Simulation summary

PBEsol on r2SCAN geometries predicts that interstitial O (3.4 Å into the electrode from the electrode's outer plane; nearest its centre are O at 0.0 Å, Ta at 2.0 Å and Ta at 2.0 Å) in a stack of metal-insulator-metal stack (monoclinic HfO2(001), TaN(001) electrodes) (remark: atoms' shifts narrowly missed their lab check; one small model of the interface; the stack has a lower, rebuilt form; includes a wider rearrangement of the stack) has an initial-state contribution to the defect-induced Ta 4f binding-energy shift ΔEB of an individual atom 3.5 Å from the defect center (algebraically higher of 2 distinct shifts at that distance) of 0.11 eV, an initial-state contribution to the defect-induced N 1s binding-energy shift of an atom 3.5 Å from the defect's center of 0.28 eV and an initial-state contribution to the defect-induced Ta 4f binding-energy shift of an atom 3.6 Å from the defect's center of 0.24 eV.